{"compound": "one carbon atom introduced into the amorphous Ti35Al15N50 structure", "system": "one supercell, saddle-point configuration of the least-barrier path connecting periodic images, distances to N 1.81 Å and to Ti 2.00, 2.02, 2.06, 2.19, 2.24 Å, classical (no ZPE)", "method": "PBEsol on rescaled r²SCAN geometries", "remark": "not checked against measurements; an unconverged hop may be higher; for H in metallic glasses such barriers are mostly above the measured ones; a learned potential made the glass", "activation energy of permeation (per atom, from diamond) [eV]": 3.11}
{"compound": "one bromine atom introduced into the amorphous Ti35Si22N43 structure", "system": "mean over sampled cells, zero-point vibrations neglected", "method": "r2SCAN", "remark": "not checked against measurements; a saddle's energy may be too low, if the glass itself settled; leaves out a cell with no converged saddle; for H in metallic glasses such barriers are mostly above the measured ones; a learned potential made the glass", "activation energy of permeation (per atom, from Br2 gas) [eV]": 4.62}
{"compound": "one fluorine atom introduced into the amorphous Ru37Ta37N26 structure", "system": "single cell, highest saddle of the easiest percolating path, neighbours Ta 2.07, Ta 2.12, Ru 2.17 Å, no ZPE", "method": "r2SCAN", "remark": "not checked against measurements; for H in metallic glasses such barriers are mostly above the measured ones; a learned potential made the glass", "activation energy of permeation (per atom, from F2 gas) [eV]": -0.47}
{"compound": "one fluorine atom introduced into the amorphous W36Si14N50 structure", "system": "in one cell, at the highest saddle of the easiest endless path, with nearby atoms Si 1.76, W 2.05, N 2.25 Å away, without zero-point energy", "method": "PBEsol on rescaled r²SCAN geometries", "remark": "not checked against measurements; for H in metallic glasses such barriers are mostly above the measured ones; a learned potential made the glass", "activation energy of permeation (per atom, from F2 gas) [eV]": -0.25}
{"compound": "one helium atom introduced into the amorphous Ta4N5 structure", "system": "in one cell, at the highest saddle of the easiest endless path, with nearby atoms N 1.95, N 1.96, Ta 2.15, N 2.19, N 2.23, Ta 2.28, Ta 2.63, Ta 2.71 Å away, without zero-point energy", "method": "PBEsol on rescaled r²SCAN geometries", "remark": "not checked against measurements; a cell of the glass isn't fully settled; the settled glass's own saddles weren't calculated, which makes the barrier unsure; for H in metallic glasses such barriers are mostly above the measured ones; a learned potential made the glass", "activation energy of permeation (per atom, from He gas) [eV]": 2.92, "activation energy of diffusion [eV]": 2.10}